Computed values

the Ag2Cu3(001) surface [P4/nmm] (16.4 Å thin film) was studied in PET-OMAD-S (machine-learned potential), where its surface energy γ equals 1.17 J m-2.
I on the Te site (I(Te)) in ordered ScTe0.5Se0.5 [P63/mmc] (1/8 substitution) was studied in r²SCAN+SOC, where its density of states within about 0.4 eV of the Fermi energy equals 0.496 states/eV per atom.